Calculated properties

Task: estimate the r2SCAN result for a hafnium dopant on an antimony site (HfSb) (6-fold site) in Sb4Te3 [R-3m, #166] (site fraction 1/16) (remark: doubtful).
Answer: lattice parameter c 43.78 Å

Q: What does r2SCAN give for Al substituting for Si in ThSi2-type YSi2 [I41/amd] (1 in 20)?
A: The a-axis lattice constant is 3.999 Å, the lattice parameter c is 14.47 Å, the average distance from the dopant site to its 3 nearest neighbors is 2.391 Å and the relative change in mean atomic volume is 0.568 %.

Q: What does PBEsol give for CdPb4S2Te3 [Cm, #8]?
A: The hole effective mass mh* harmonically averaged over directions is 0.203 m₀.

Task: estimate the PBEsol result for a lead dopant on a gold site (PbAu) in beta-AuTi3 (site fraction 1/8).
Answer: energy of substitution 1.00 eV